Hf2SnO6 (Pca21, #29) was studied in an optimally tuned hybrid (PBE-based, with a spin-orbit correction), where its calculated difference between the minimum direct gap and the fundamental gap with the optimally tuned hybrid functional equals 0.02 eV. GaAl3N4 (Pmn21) was studied in an optimally tuned hybrid (PBE-based, with a spin-orbit correction), where its calculated difference between the minimum direct gap and the fundamental gap with the optimally tuned hybrid functional equals 0.00 eV.